Computed values

orthorhombic ZnVO3 [Cmcm] / r²SCAN / density 3.93 g/cm³ / energy above competing phases 5 meV/atom / cohesive energy 5.17 eV/atom
Cs2ZnSi2P4 [C222] / HSE / theoretical band gap 0.87 eV
monoclinic ordered Rb0.5K0.5SrCl3 [Cm] / a learned potential, harmonic, on a structure that the potential relaxed and DFT didn't / lowest optical phonon at Γ (negative if imaginary) by a learned potential 16 cm⁻¹ / highest phonon at Γ without the LO shift by a learned potential 248 cm⁻¹ / lowest phonon among the waves that double the cell (negative if imaginary) by a learned potential -17 cm⁻¹ / most imaginary phonon (negative, or 0 if there is none) by a learned potential -17 cm⁻¹ / top of the phonon spectrum by a learned potential 278 cm⁻¹
tetragonal CrRh [P4/mmm] / r²SCAN / largest atomic moment 2.91 μB / magnetisation 0.00 T / size of the spin polarisation at Fermi level 0.0 % / lead of parallel spins over the best other order -224 meV per magnetic atom
tetragonal Ca2FeCdSn2 [P4/nmm] / r²SCAN / formation energy -0.41 eV/atom
orthorhombic Ni2Be5N2 [Immm] / GGA-PBE / density 4.27 g/cm³ / energy above competing phases 303 meV/atom / cohesive energy 4.79 eV/atom / states at Fermi level 0.20 per eV per atom
tetragonal MgFeF6 [I4/mmm] / r²SCAN+U / formation energy -2.72 eV/atom
LaNiP [P63/mmc] / r²SCAN / density 6.60 g/cm³ / energy above competing phases 11 meV/atom / cohesive energy 5.26 eV/atom / states at Fermi level 0.50 per eV per atom